gallium phosphide, gallium self-interstitial (Ga_i), charge 0, spin 1/2, about Cs symmetry, nucleus: P with 4 Ga at 2.35 to 2.36 Å, 5.31 Å from the atom with the most spin, mean of 2 alike
functional: DD-PBE0 on HSE06 geometries
remark: this charge is never the stable one; the state is in doubt; the isotropic part lacks core polarization
A_iso(³¹P): 49.2 MHz
b(³¹P) (A∥ = a + 2b): 3.82 MHz